First-principles data

We ran HSE06 hybrid DFT on KNaAg2C4N4 (P2/m) and found that its computed lowest direct band-gap energy E_dir is 4.656 eV. When MgCd3S3Se (P3m1) is calculated with HSE06 hybrid DFT, the computed lowest direct band-gap energy E_dir is 2.007 eV. We ran r2SCAN meta-GGA on delafossite CuAlO2 (R-3m) ((10-10) biaxial strain, ε = +1.5%) and found that its computed lowest direct band-gap energy E_dir is 2.870 eV. When HgZn3Se4 (P3m1) (lattice parameters set to HgZn3S4 values) is calculated with DD-RSH-CAM, the computed lowest direct band-gap energy E_dir is 2.067 eV. We ran DFT-LDA on As2SSe2 (R-3m) (remark: doubtful: the gap is so narrow that the bands may be crossed or inverted) and found that its computed lowest direct band-gap energy E_dir is 0.132 eV. When AlB4P4Sb (I-4) is calculated with HLE17, the computed lowest direct band-gap energy E_dir is 2.474 eV. When B5P3Sb2 (R3m) (+3% biaxial strain in (0001), no Poisson relaxation) is calculated with mBJ, the computed lowest direct band-gap energy E_dir is 1.253 eV. We ran CAM-B3LYP on chalcopyrite ZnSiN2 and found that its computed lowest direct band-gap energy E_dir is 8.011 eV. We ran HSE06 hybrid DFT on Cd2Zn3S5 (I-4m2) and found that its computed lowest direct band-gap energy E_dir is 2.668 eV. We ran DFT-LDA on GeSi4 (I-4m2) (P = 1.5 GPa) and found that its computed lowest direct band-gap energy E_dir is 0.424 eV. When In2GaP3 (I-4m2) (P = 2 GPa) is calculated with PBEsol0, the computed lowest direct band-gap energy E_dir is 2.318 eV. We ran HSE06 hybrid DFT on Sr6Ca2N4Se (R3m) ((0001) biaxial strain, ε = +0.8%) and found that its computed lowest direct band-gap energy E_dir is 0.796 eV, its total energy per atom referenced to zero strain is 0.819 meV per atom and its avg. in-plane stress (+ = tension) is 0.607 GPa. We ran DD-RSH-CAM on RbN3 (P4/mmm) (lattice parameters set to CsN3 values) and found that its computed lowest direct band-gap energy E_dir is 7.295 eV. We ran SCAN on HgInAlTe4 (I-4) and found that its computed lowest direct band-gap energy E_dir is 0.968 eV. When TiPtS2Se2 (P3m1) (-3% [1-100] uniaxial strain) is calculated with r2SCAN meta-GGA (remark: doubtful: the gap is so narrow that the bands may be crossed or inverted), the computed lowest direct band-gap energy E_dir is 0.210 eV. We ran HSE06 hybrid DFT on ScGa5N6 (P3m1) and found that its computed lowest direct band-gap energy E_dir is 3.306 eV and its directionally averaged hole effective mass (harmonic mean) is 0.731 m_e. We ran DD-RSH-CAM on SrCa2Te3 (P-3m1) and found that its computed lowest direct band-gap energy E_dir is 3.680 eV. When CdBe3S3Se (Pmm2) (-1.5% uniaxial strain along [100]) is calculated with HSE06 hybrid DFT, the computed lowest direct band-gap energy E_dir is 3.666 eV, the total energy per atom referenced to zero strain is 1.577 meV per atom and the tension-positive uniaxial stress is -1.956 GPa. When RbNa2P (R-3m) (lattice parameters set to RbNa2As values) is calculated with r2SCAN meta-GGA, the computed lowest direct band-gap energy E_dir is 0.610 eV. We ran N12-SX on SiGe (Pmma) (P = 3 GPa) and found that its computed lowest direct band-gap energy E_dir is 1.248 eV. When Cd4Hg2Se2TeS3 (C2) (P = 2 GPa) is calculated with HSE06 hybrid DFT, the computed lowest direct band-gap energy E_dir is 1.155 eV. When BeMg3Te4 (Cm) (-1% [010] uniaxial strain) is calculated with CAM-B3LYP, the computed lowest direct band-gap energy E_dir is 5.922 eV. We ran TM on MgHgSe2 (I-42d) (+2% uniaxial strain along [001]) and found that its computed lowest direct band-gap energy E_dir is 1.034 eV. When In3Al3NP5 (P3m1) is calculated with LAK (remark: doubtful: the gap is so narrow that the bands may be crossed or inverted), the computed lowest direct band-gap energy E_dir is 0.123 eV.